Simulation summary

Q: What does r2SCAN+rVV10 give for SiH₂Cl₂ on am-InGaZnO₄ with a surface OH concentration of 6.9×10¹⁴ cm⁻² (coverage 0.86 per nm², intact) (remark: one small patch, and a learned potential made the glass; the surface is metastable, as it has a lower form; at best metastable, as a reacted form is lower in r2SCAN+rVV10)?
A: The shortest bond from adsorbate Si to surface O is 1.84 Å, the shortest hydrogen bond (O-H···Cl, from the surface's H to the acceptor) is 2.08 Å, the largest change in Si-Cl bond length on adsorption is 0.275 Å and the largest change in Si-H bond length on adsorption is -0.003 Å.